{"compound": "gaseous 1-isopropylcyclopentadiene (iPrCpH)", "system": "C atom (bonded to H and 3 C), free molecule", "method": "r2SCAN ΔSCF on r2SCAN+rVV10 geometries", "C 1s ionization potential (IP, relative to vacuum, aligned to one experimental line) [eV]": 290.68, "C 1s binding energy shift relative to C bonded to 4 H in gas-phase CH4 [eV]": -0.16, "initial-state component of the C 1s binding energy shift with respect to C coordinated by 4 H atoms in gaseous CH4 [eV]": 0.91, "C 1s BE shift due to final-state effects, referenced to C with 4 bonded H neighbors in CH4 vapor [eV]": -1.07}
{"compound": "metathesis reaction Rh(CH2CHCH2)(CO)2 + AlH3 → RhH(CO)2 + AlH2(CH2CHCH2) in the gas phase", "method": "transition-state theory with Eckart tunneling on ωB97M-V//ωB97X-D3(BJ)", "remark": "not checked against measurements; in ωB97M-V at 300 °C it's limited by the products' separation, so only an upper bound; overstated, as the saddle lies below the reactants", "log10 rate constant (cm3 molecule-1 s-1, 100 °C, high-P limit)": -19.2, "log10 rate constant (cm3 molecule-1 s-1, 200 °C, high-P limit)": -16.5, "log10 rate constant (cm3 molecule-1 s-1, 300 °C, high-P limit)": -14.8, "log10 rate constant (cm3 molecule-1 s-1, 400 °C, high-P limit)": -13.5}
{"compound": "OH⁻-induced Si–N scission of Si(NHSiH3)(OSiH3)(OH)-NHSiH3 (SiON cluster model) in water", "system": "1 M etchant, 3 more waters treated explicitly, associative channel", "method": "PBE0-D3(BJ)/SMD//B3LYP-D4", "remark": "this method missed its lab check; the change with temperature is unreliable; ωB97M-V's Si-N barriers are far below those from measured etch rates", "log10 of the reaction rate per bond in 1/s from the Eyring equation at 80 °C with 1 M etchant": 4.6}
{"compound": "monoclinic ZrO2", "space_group": "P21/c", "system": "Ru on Zr's site, net spin 2 μB at charge 0 and 1 μB at charge -1", "method": "HISS", "remark": "such values missed their lab check", "vertical optical emission energy, conduction band to defect, charge 0 before capture [eV]": 2.03, "Franck-Condon photoionization energy for electron release from charge -1 [eV]": 3.92}
{"compound": "a-GaZnO (Ga:Zn = 1:5)", "system": "O atom (bonded to 4 Zn; 3.51 Å from the defect) at an O vacancy (charge +2; the missing O was bonded to 1 Ga and 3 Zn; nearest metals Zn at 2.1 Å, Zn at 2.2 Å, Zn at 2.3 Å, Ga at 2.4 Å and Zn at 3.5 Å)", "method": "DFT (r2SCAN)", "remark": "such values missed their lab check; a learned potential made the glass; includes a lasting rearrangement of the glass", "¹⁷O quadrupolar coupling constant C_Q [MHz]": -2.83, "quadrupolar asymmetry parameter η_Q": 0.15}
{"compound": "AlF adsorbed on Al/Rh-terminated RhAl(110)", "system": "supercell area of 1.01 nm²", "method": "r2SCAN+rVV10//rev-vdW-DF2", "remark": "not checked against measurements; the surface itself rearranges; at best metastable in rev-vdW-DF2; lies above a mixture of thinner and denser layers in rev-vdW-DF2", "integral adsorption energy per adsorbate at 12.9 nm⁻² (negative if bound) [eV]": -2.83}
{"compound": "rhombohedral LaAlO3", "space_group": "R-3c", "system": "interstitial H, charge +1, C1 symmetry, local vibrational mode: the 2nd highest of 3, a bend or wag of H across its bond to O", "method": "DFT (r2SCAN)", "fraction of the mode's kinetic energy localized on the defect's H atom": 0.98, "polar angle θ of the displacement relative to c (defect H) [deg]": 56}
{"compound": "gas-phase dissociation Te(NMe2) → Te + NMe2", "method": "CCSD(T)//ωB97X-D3(BJ)", "remark": "not checked against measurements", "0 K bond dissociation energy [eV]": 1.85}